DFT results

r2SCAN run on SrTiGeO5 (P2_1/c, no. 14), (001) biaxial strain, ε = +2.4% finished: calculated band gap = 3.26 eV
PBEsol run on rock-salt InN, (001) biaxial strain, ε = +1.5% finished: energy relative to the unstrained cell = 4.824 meV/atom, mean in-plane stress, positive in tension = 4.089 GPa
PBE run on In6PSb5 (P-4m2, no. 115) finished: density = 5.303 g/cm³, mean distance to the nearest neighbour = 2.810 Å, lattice constant a = 4.616 Å, lattice constant c = 19.52 Å, mean distance from the P site to its 4 nearest neighbours = 2.679 Å
PBEsol run on Na3YBr6 (Fm-3m, no. 225), at 2 GPa finished: volume = 31.0 Å³ per atom
WC run on HfZr2O6 (P-3m1, no. 164) finished: calculated band gap = 3.32 eV
PBE run on Pb2HfRuO6 (P4/mmm, no. 123), at 5 GPa finished: lattice constant a = 4.030 Å, lattice constant c = 8.083 Å, density = 9.992 g/cm³, mean distance to the nearest neighbour = 2.163 Å, mean distance from the Ru site to its 6 nearest neighbours = 2.002 Å
rev-vdW-DF2 run on Nb4S5Se3 (P3m1), +3% biaxial strain in the (0001) plane (remark: doubtful) finished: density of states within about 0.4 eV of the Fermi level = 0.722 states/eV per atom
PBEsol run on ordered Lu2In2Al0.5Ga0.5N5 (Pm, no. 6), in the unit cell of Sc4In4AlGaN10 finished: mean distance to the nearest neighbour = 2.218 Å, mean distance from the Lu site to its 6 nearest neighbours = 2.262 Å